Calculated properties

r²SCAN+rVV10 run on a-TiO2 (4.1 OH/nm²), reaction MoCl5 → MoCl4* + Cl* at a full inhibitor layer of (dimethylamino)trimethylsilane (bound by SiMe3(NMe2) + H* → SiC3H9* + C2H7N; 3.4 per nm²), less one molecule per cell,, supercell area of 1.46 nm² (remark: not checked against measurements; from a constrained structure, not a true saddle; one patch of a glass that a learned potential made) finished: transition-state energy relative to the separated reactants = -0.72 eV, transition-state energy relative to the adsorbed state = 0.22 eV, ΔE‡ shift of the TS level by the inhibitor (inhibited − uninhibited, best site on each) = 0.69 eV
DD-PBE0 on HSE06 geometries run on 4H-SiC (space group P63mc), Cr on Si's site, 4H polytype, charge +1, spin 1/2, on the hexagonal site of Si, about C1 symmetry, nucleus: Si with 4 C at 1.88 to 1.91 Å, 3.1 Å from the atom with the most spin, mean of 3 alike finished: local spin population from Voronoi analysis = 0.005 electrons
HSE06 ΔSCF on r²SCAN+rVV10 geometries run on gaseous tantalum pentaiodide (TaI5), I atom (bonded to Ta; I-Ta 2.65 Å; one of 3 alike), isolated molecule (remark: its lab check passed, but lacked some of these elements) finished: I 3d5/2 core-electron binding energy (CEBE) relative to vacuum after calibration to a single measured line = 626.22 eV, ΔBE(I 3d5/2) vs. I bonded to H in HI(g) = -1.34 eV
B3LYP-D4/C-PCM run on second transition state in the aqueous oxidation of the Ge-Si bond of GeH-Si at a corner of a ten-atom cage cut from silicon and capped with H, as on a (111) face, with Si elsewhere (a cluster model of SiGe) by H2O2, 3 further explicit waters, etchant at 1 mol/L, multistep oxidation; at this point: Ge-O forms, Ge-Si breaks, O-O breaks and 2 H transfers finished: Ge(central)–Si(leaving) bond length = 2.615 Å, magnitude of the imaginary vibrational frequency = 343 cm-1, germanium–oxygen separation along the forming bond = 2.668 Å, angle between the forming bond and the leaving-group bond = 39 deg
r²SCAN ΔSCF on r²SCAN+rVV10 geometries run on gaseous 1,5-cyclooctadiene (cod), C atom (bonded to 2 H and 2 C; one of 4 alike), isolated gas-phase molecule finished: C 1s core-electron binding energy (CEBE) relative to vacuum after calibration to a single measured line = 290.46 eV, ΔBE(C 1s) vs. gas-phase CH4 (reference C bonded to 4 H) = -0.38 eV, initial-state term of ΔEB(C 1s) relative to C attached to 4 H in CH4 gas = 0.55 eV, C 1s final-state shift (screening part only) vs. C bonded to 4 H in CH4(g) = -0.93 eV
r²SCAN + T-matrix and Boltzmann transport run on cubic AlSb, As_Sb center, charge-neutral (remark: this method missed its lab check) finished: lattice thermal conductivity at 300 K for a defect concentration of 1 × 10¹⁷ cm⁻³ = 62.7 W/(m K), lattice thermal conductivity at 300 K for a defect concentration of 1 × 10¹⁸ cm⁻³ = 62.0 W/(m K), κL at 300 K with 1 × 10¹⁹ defects/cm³ = 56.4 W/(m K), 300 K lattice thermal conductivity at a defect density of 1E20 cm-3 = 38.6 W/(m K), lattice part of the thermal conductivity at 300 K with 1 × 10²¹ defects per cm³ = 18.4 W/(m K)
G0W0 from r²SCAN + r²SCAN relaxation energies run on α-Si3N4 (space group No. 159), Ag_Si center, Wyckoff position 6c, coordinated by 4 N at an average distance of 1.74 Å (remark: less sure for a partly filled d or f shell; an unsure finite-size correction; the host's gap may be too narrow; not converged with the cell's size; not checked against measurements) finished: (-2/-3) charge transition level above the VBM = 3.72 eV
r²SCAN+rVV10 run on wurtzite AlN:In with 16.7% cation substitution and In columns running along the c axis, Al40In8N48 periodic cell, no epitaxial constraint, relaxed lattice finished: crystallographic density = 4.162 g/cc, effective polar phonon frequency perpendicular to the c axis = 633 cm-1, effective IR-active phonon frequency for E ∥ c = 575 cm-1
DFT (LDA) run on parallel bilayer of H-WTe2 on H-MoTe2 midway between AbA BcB and AbA CaC stacking, site letters run upward, cations lowercase and anions uppercase, layers constrained to equal in-plane lattice constants (remark: not checked against measurements) finished: energy difference ΔE with respect to the AbA BcB stacking order = 23.81 meV per unit cell, interlayer distance between facing atomic planes = 3.524 Å, ΔV (top vacuum − bottom vacuum) = 39.3 mV
DFT (r2SCAN) run on interstitial O2 in a-InGaZnO with In:Ga:Zn = 2:1:3, at a site beside a void where it rests at charge 0 as a triplet O2 molecule, with O bonded to Zn at 2.39 Å, and O bonded to Zn at 2.20 Å, Zn at 2.35 Å, Fermi level at the conduction band minimum, against O2 gas (remark: a learned potential made the glass; not checked against measurements, and a related check on crystals missed; without dispersion; one site in one model) finished: formation energy at charge 0 = 0.92 eV, formation energy at charge -1 = 0.62 eV, formation energy at charge -2 = 0.13 eV
detailed balance with unit sticking on optB88-vdW//rev-vdW-DF2 run on EtCpH adsorbed on Ni-terminated δ-Ni2Si(100) (axes b < a < c), EtCpH: 1-ethylcyclopentadiene (remark: the same calculation in rev-vdW-DF2 missed its lab check on binding energies) finished: log10 of the desorption rate constant in s⁻¹ at 200 °C = -4.0, log10 of the desorption rate constant in s⁻¹ at 300 °C = -0.1, log10 of the desorption rate constant in s⁻¹ at 400 °C = 2.7
HSE06 on r²SCAN+rVV10 geometries run on substitutional Al on the Hf site with a paired O vacancy at the 180° domain boundary on the (010) plane in polar Pca2₁ Hf0.5Zr0.5O2, polar layers in register with no change of tetragonal pattern, alternating cation planes normal to c, complex with q = +1 at (0, 0, 0) and (-0.25, -0.25, -0.25) referred to the non-polar parent cell, O site in 3-fold coordination, domain boundary area of 53 Å² per complex, boundary moving while oxygen ions remain in their cation tetrahedra (remark: not checked against measurements; the defect partly reverses its neighbours; the wall slides freely from some places; only estimated from the clean wall's barrier; uncorrected for its images' field, which can attract the wall) finished: ΔE_barrier for the DW to pass the defect, overall, easier direction = 0.956 eV, largest overall uphill energy for the domain wall to get past the defect, harder of the two directions = 1.531 eV
DFT-PBEsol run on Al3Sc (space group No. 221), antisite disorder, LRO parameter 0.90, ordered = 1, random = 0 finished: density of states at the Fermi level = 0.41 states/(eV atom), total energy per atom referenced to the perfect lattice = 0.061 eV/atom
rev-vdW-DF2 run on conversion of surface-bound SiCl3OC(CH3)(CHC(CH3)(O)) to surface-bound SiCl2OC(CH3)(CHC(CH3)(O)) plus one Cl adatom on the silicon-terminated (011) face of PtSi (b the shortest axis, c the longest) finished: silicon-chlorine distance in the activated complex (bond being broken) = 2.21 Å, TS imaginary mode frequency with a frozen slab (absolute value) = 62 cm-1, transition-state net Bader charge of the adsorbate = -1.62 e, zero-point energy correction to the forward activation energy = -0.04 eV
ωB97M-V//ωB97X-D3(BJ) run on gaseous ZnEt2(AsH3), name: (arsine)diethylzinc (remark: not checked against measurements; the ion is at best metastable) finished: EA_ad = -0.29 eV, anion VDE = 1.14 eV
RPBE//r²SCAN+rVV10 run on clean (110) surface of IrO2, etch step CHF3(g) → CHF (on 1 O) + 2 F (each on 1 Ir) (CHF3 breaking its C-F bond), cell area 1.20 nm² (remark: not checked against measurements; a lower path may exist; a structure isn't fully relaxed; its electronic state is in doubt) finished: reverse activation energy = 2.60 eV